{"compound": "amorphous InGaZnO_x (In/Ga/Zn molar ratio 10/1/1)", "system": "O atom (bonded to 3 In and 1 Zn at 2.08 to 2.52 Å), melt-quench model no. 3, without defects", "method": "DFT-r2SCAN", "remark": "such values missed their lab check; a learned potential made the glass", "quadrupole coupling C_Q of ¹⁷O [MHz]": -2.58, "field-gradient asymmetry η": 0.32}
{"compound": "amorphous indium gallium oxide with an atomic In:Ga ratio of 1:2", "system": "O atom (bonded to 1 In and 2 Ga; 3.95 Å from the defect) at an O vacancy (charge 0; the missing O was bonded to 1 In and 3 Ga; nearest metals In at 1.8 Å, Ga at 1.9 Å, Ga at 2.3 Å, Ga at 2.3 Å and Ga at 3.2 Å)", "method": "DFT-r2SCAN", "remark": "such values missed their lab check; a learned potential made the glass", "quadrupole coupling C_Q of ¹⁷O [MHz]": 3.03, "field-gradient asymmetry η": 0.52}
{"compound": "amorphous InGaZnO4 of low density (4.75 g/cm³)", "system": "O atom (bonded to 1 In and 2 Ga; 3.88 Å from the defect) at an O vacancy holding one H (charge +1; as H on metal; the missing O was bonded to 2 In and 1 Zn; nearest metals In at 1.7 Å, In at 2.4 Å, Ga at 3.1 Å, Zn at 3.3 Å and In at 3.6 Å)", "method": "DFT-r2SCAN", "remark": "such values missed their lab check; a learned potential made the glass", "quadrupole coupling C_Q of ¹⁷O [MHz]": 5.33, "field-gradient asymmetry η": 0.53}
{"compound": "amorphous indium gallium oxide with an atomic In:Ga ratio of 2:1", "system": "O atom (bonded to 2 In and 1 Ga at 2.04 to 2.16 Å), melt-quench model no. 1, without defects", "method": "HSE06 on r²SCAN geometries", "remark": "such values missed their lab check; a learned potential made the glass", "quadrupole coupling C_Q of ¹⁷O [MHz]": 4.04}
{"compound": "amorphous InGaZnO_x (In/Ga/Zn molar ratio 2/1/1)", "system": "O atom (bonded to 1 In, 1 Ga and 1 Zn; 1.89 Å from the defect) at interstitial H (charge +1; as a hydroxyl; nearest metals Ga at 2.4 Å, In at 2.7 Å, In at 2.8 Å, Ga at 2.9 Å and Zn at 3.0 Å)", "method": "LAK on r²SCAN geometries", "remark": "such values missed their lab check; a learned potential made the glass", "quadrupole coupling C_Q of ¹⁷O [MHz]": 2.80}
{"compound": "amorphous gallium zinc oxide with an atomic Ga:Zn ratio of 1:5", "system": "O atom (bonded to 2 Ga and 1 Zn at 1.80 to 1.97 Å), melt-quench model no. 1, without defects", "method": "r²SCAN with semicore states", "remark": "such values missed their lab check; a learned potential made the glass", "quadrupole coupling C_Q of ¹⁷O [MHz]": 5.51}
{"compound": "amorphous InGaZnO_x (In/Ga/Zn molar ratio 5/1/6)", "system": "O atom (bonded to 2 In and 2 Zn at 1.99 to 2.19 Å), melt-quench model no. 3, without defects", "method": "r²SCAN with semicore states", "remark": "such values missed their lab check; a learned potential made the glass; the sign means little, as η is near 1", "quadrupole coupling C_Q of ¹⁷O [MHz]": 3.25}
{"compound": "amorphous InGaZnO_x (In/Ga/Zn molar ratio 2/1/3)", "system": "O atom (bonded to 1 In and 2 Zn; 4.00 Å from the defect) at an O vacancy holding one H (charge -1; as H on metal; the missing O was bonded to 1 In, 2 Ga and 1 Zn; nearest metals Ga at 1.3 Å, In at 1.7 Å, Zn at 2.7 Å, Ga at 3.1 Å and Zn at 3.3 Å)", "method": "LAK on r²SCAN geometries", "remark": "such values missed their lab check; a learned potential made the glass; metals trap two of the electrons, and in HSE06 such forms are almost never as stable as charge +1", "quadrupole coupling C_Q of ¹⁷O [MHz]": 4.80}
{"compound": "amorphous In-Ga-Zn oxide (In:Ga:Zn = 2:3:1)", "system": "O atom (bonded to 1 In and 2 Ga; to 1 In, 2 Ga and 1 Zn without the defect; 3.84 Å from the defect) at interstitial H (charge -1; as a hydroxyl; nearest metals Ga at 2.5 Å, In at 2.5 Å, Ga at 2.6 Å, Ga at 3.0 Å and Ga at 3.0 Å)", "method": "HSE06 on r²SCAN geometries", "remark": "such values missed their lab check; a learned potential made the glass; it may ionize in a larger cell; metals trap two of the electrons, and in HSE06 such forms are almost never as stable as charge +1", "quadrupole coupling C_Q of ¹⁷O [MHz]": 4.56}
{"compound": "amorphous indium zinc oxide with an atomic In:Zn ratio of 5:1", "system": "O atom (bonded to 3 In at 2.06 to 2.18 Å) (the lower in coupling of 2 such), melt-quench model no. 2, without defects", "method": "r²SCAN with semicore states", "remark": "such values missed their lab check; a learned potential made the glass", "quadrupole coupling C_Q of ¹⁷O [MHz]": 3.80}
{"compound": "a-In2O3", "system": "O atom (bonded to 4 In; 3.26 Å from the defect) at an O vacancy holding two H (charge +2; as one H on metal and a hydroxyl; the missing O was bonded to 4 In; nearest metals In at 1.9 Å, In at 2.2 Å, In at 2.3 Å, In at 2.5 Å and In at 3.7 Å)", "method": "HSE06 on r²SCAN geometries", "remark": "such values missed their lab check; a learned potential made the glass", "quadrupole coupling C_Q of ¹⁷O [MHz]": -2.91}
{"compound": "amorphous In-Zn oxide (In:Zn = 1:1)", "system": "O atom (bonded to 3 In and 1 Zn at 2.12 to 2.32 Å), defect-free, quenched sample 4", "method": "LAK on r²SCAN geometries", "remark": "such values missed their lab check; a learned potential made the glass", "quadrupole coupling C_Q of ¹⁷O [MHz]": 2.79}
{"compound": "amorphous InGaZnO_x (In/Ga/Zn molar ratio 1/4/1)", "system": "O atom (bonded to 2 In and 2 Ga; to 1 In and 2 Ga without the defect; 3.28 Å from the defect) at an O vacancy holding one H (charge -1; as H on metal; the missing O was bonded to 3 Ga; nearest metals Ga at 1.8 Å, Ga at 2.0 Å, Ga at 2.3 Å, In at 2.8 Å and Ga at 2.9 Å)", "method": "LAK on r²SCAN geometries", "remark": "such values missed their lab check; a learned potential made the glass; metals trap two of the electrons, and in HSE06 such forms are almost never as stable as charge +1; includes a lasting rearrangement of the glass", "quadrupole coupling C_Q of ¹⁷O [MHz]": 4.04}
{"compound": "amorphous In-Ga-Zn oxide (In:Ga:Zn = 1:1:4)", "system": "O atom (bonded to 1 In, 1 Ga and 1 Zn at 1.82 to 2.14 Å), defect-free, quenched sample 1", "method": "r²SCAN with semicore states", "remark": "such values missed their lab check; a learned potential made the glass", "quadrupole coupling C_Q of ¹⁷O [MHz]": -3.47}
{"compound": "amorphous InGaZnO_x (In/Ga/Zn molar ratio 2/2/1)", "system": "O atom (bonded to 2 In and 1 Zn at 1.97 to 2.09 Å), melt-quench model no. 5, without defects", "method": "HSE06 on r²SCAN geometries", "remark": "such values missed their lab check; a learned potential made the glass", "quadrupole coupling C_Q of ¹⁷O [MHz]": 4.55}
{"compound": "amorphous gallium zinc oxide with an atomic Ga:Zn ratio of 5:1", "system": "O atom (bonded to 3 Ga; 2.41 Å from the defect) at an O vacancy holding one H (charge -1; as H on metal; the missing O was bonded to 3 Ga; nearest metals Ga at 1.6 Å, Ga at 1.8 Å, Ga at 2.1 Å, Ga at 3.4 Å and Ga at 3.4 Å)", "method": "LAK on r²SCAN geometries", "remark": "such values missed their lab check; a learned potential made the glass; metals trap two of the electrons, and in HSE06 such forms are almost never as stable as charge +1", "quadrupole coupling C_Q of ¹⁷O [MHz]": 3.95}